First-principles data

Formula & Case & Functional & Result \\
\hline
monoclinic Ga2O3 & complex formed by the Li interstitial and a Zn dopant on a Ga site, charge +2, spin 1, on the Ga site with 4 O at a mean 1.84 Å, about Cs symmetry, nucleus: Ga with 4 O at 1.82 to 1.86 Å, 3.25 Å from the atom with the most spin, mean of 2 alike & r2SCAN on HSE06 geometries & ⁶⁹Ga quadrupole coupling constant 18.1 MHz; spin density integrated over the atom's Voronoi cell -0.002 electrons \\
GaN & complex formed by a Sc dopant on a Ga site and a Li dopant on a Ga site, charge -1, spin 1/2, about C1 symmetry, nucleus: Ga with 4 N at 1.92 to 1.95 Å, 1.95 Å from the atom with the most spin & HSE06 & ⁶⁹Ga quadrupole coupling constant 14.2 MHz; ηQ 0.66; spin density integrated over the atom's Voronoi cell -0.004 electrons; atomic s spin population ρs (PAW sphere) -0.005 electrons; local p-channel spin population (PAW-sphere projection) -0.010 electrons; atomic d spin population ρd (PAW sphere) 0.010 electrons \\